rhombohedral Ge3Si7 (space group R3m), -1% biaxial strain parallel to (0001) by LDA → calculated band gap 0.2 eV [lab value: Si0.7Ge0.3 (alloy, amorphous): optical gap 1.55 eV (film, hydrogenated (a-Si1-xGex:H), glow discharge)]
monoclinic Al7As4GaSb4 (space group Cm), +1.5% biaxial strain parallel to (100) by GGA-PBEsol → hole mass (harmonic mean over directions) 0.174 m_e, energy relative to the unstrained cell 4.737 meV/atom, mean in-plane stress, positive in tension 1.936 GPa
WSnS3Se (space group P3m1) by PBE+D3(BJ) → calculated band gap 0.0 eV
monoclinic CuO6Zn5 (space group Cm) by LDA → magnetic moment 0.0 μB/atom
orthorhombic AsGa4P3 (space group Amm2) by GFN1-xTB (tight binding) (remark: without LO-TO splitting) → highest zone-center phonon 311 cm-1
monoclinic GeO4Sn2Zn (space group Cm) by rev-vdW-DF2 → hole mass (harmonic mean over directions) 2.454 m_e
NaTl-type AlLi, +3% uniaxial deformation along [001], cell otherwise fixed by GGA-PBE → lowest optical phonon at the zone centre (negative if imaginary) 245.5 cm⁻¹
face-centered cubic Ru by LDA → bulk modulus 362 GPa [lab value: Ru (P63/mmc): bulk modulus 320.8 GPa (300 K)]
α-N4Si3, +2.4% (0001) biaxial strain, out-of-plane dimension fixed by LDA → electron effective mass 0.75 m_e [lab value: N4Si3 (amorphous): electron mass 0.5 m_e (film, approximate value)]
tetragonal FeMn2Ni (space group P4/mmm) by LDA (remark: without LO-TO splitting) → highest zone-center phonon 279 cm-1
monoclinic In3N8Sc4Y (space group Pm), -0.8% biaxial strain parallel to (001) by PET-MAD-S 1.6 (machine-learned potential) → volume 12 Å³/atom
trigonal ClMn2P (space group P3m1), magnetic moments reversed on every other (0001) plane by revPBE → density of states within about 0.2 eV of the Fermi level 0.695 states/eV per atom, mean Fermi velocity 1.669 10⁵ m/s, spin polarisation near the Fermi level 3.54 %, largest spin moment on one atom 3.365 μB
cubic Co (space group Fd-3m) by r²SCAN → magnetic moment 1.9 μB/atom [lab value: Co (P63/mmc): saturation moment per atom 1.716 μB (extrapolated to 0 K)]
tetragonal O6Pb2TaTi (space group P4/mmm) by GGA-PBEsol (remark: doubtful) → largest spin moment on one atom 0.001 μB
monoclinic S3Sb4Te3 (space group C2/m) by optB88-vdW → formation energy -0.2 eV/atom
rhombohedral Ag2Cu3 (space group R-3m) by SevenNet-l3i5 (machine-learned potential) → bulk modulus 115 GPa
B2NP, sheet, uniaxial strain εxx = -1.6%, x ∥ shortest lattice vector by GGA-PBEsol → calculated smallest direct gap 1.395 eV
trigonal Pt4S3Se5 (space group P3m1), under +4.5% shear between [0001] and [1-100] by rev-vdW-DF2 → mean distance to the nearest neighbour 2.477 Å, shortest distance from Se to its first shell of neighbours 2.505 Å, longest distance from Se to its first shell of neighbours 2.531 Å
rhombohedral Na2O6SnTe (space group R-3) by HSE06@PBE → calculated band gap 2.5 eV
orthorhombic C5Si4Sn (space group Imm2), -4.5% biaxial strain parallel to (001) by GGA-PBE → volume 11 Å³/atom
Nb2O5 (space group Pmmn) by SevenNet-l3i5 (machine-learned potential) → formation energy -2.5 eV/atom [lab value: Nb2O5 (phase not stated): formation enthalpy -1900 kJ/mol, or -2.8 eV/atom (298 K)]
orthorhombic Ba3O9Sn2Zr (space group Cmmm) by rigid-ion Morse (force field) → lowest optical phonon at the zone centre (negative if imaginary) 95.31 cm⁻¹
monoclinic Ge2Si6TaTi2V (space group C2), -3% strain applied along the [010] axis by GGA-PBEsol → longest distance from Si to its first shell of neighbours 3.238 Å, mean transverse strain 0.309 %
cubic NiSb (space group F-43m) by WC (remark: doubtful: it includes the strain energy of another functional's geometry) → energy relative to the P63/mmc structure 527.8 meV/atom